Calculated properties

a hexagonal ZnO (112̄0)/rhombohedral Ga₂O₃ (011̄2) heterostructure was studied in r²SCAN+rVV10 with HSE06 band edges, where its valence band step from Ga₂O₃ to ZnO equals 0.545 eV and its conduction band step from Ga₂O₃ to ZnO equals -1.57 eV.

trigonal SnS₂ (0001) on top of trigonal HfS₂ (0001) was studied in r²SCAN+rVV10, where its ideal work of separation equals 0.295 J/m^2, its shortest interatomic distance across the interface equals 3.68 Å and its interfacial dipole shift equals -0.0117 eV.